initially bare TiN(100), after 5.6 exchanges per nm² of N for O, one impact of a neutral 25 eV Ar atom, normal incidence, impact line 1.02 Å from a top O atom and 1.35 Å from a Ti atom 0.2 Å below the top, slab at 0 K
functional: r²SCAN molecular dynamics
remark: one trajectory, not a mean
largest depth attained by Ar along the inward normal from the uppermost host atom (negative above it): -0.29 Å
projectile–N distance of closest approach: 2.93 Å
projectile–O distance of closest approach: 1.76 Å
projectile–Ti distance of closest approach: 1.75 Å
maximum recoil energy Er,max of Ti slab atoms: 4.93 eV
maximum recoil energy Er,max of N slab atoms: 0.77 eV